Simulation summary

formula; case; theory; remark; calculated band center of the majority-spin Ge p states within the gap relative to E_VBM [eV]; calculated majority-spin Ge p gap-level bottom above the VBM [eV]; calculated top of the majority-spin Ge p level in the gap above the valence band edge [eV]; degree of filling of the majority-spin germanium p level in the forbidden gap [%]; Ge site projection of the spin-majority Ge p-derived gap state [%]
Ge-doped AlP (F-43m, 7.6×10²⁰ cm⁻³, 3.12% of P sites substituted); ordered neutral dopants, r2SCAN lattice parameters of the pristine host, site symmetry -43m, spin-orbit coupling neglected; TASK on r2SCAN geometries; "not checked against measurements; another form is close in energy, and other methods may prefer it; its carriers are neither clearly free nor bound; the valence band edge is ill-defined"; 0.03; -0.18; 0.18; 100; 31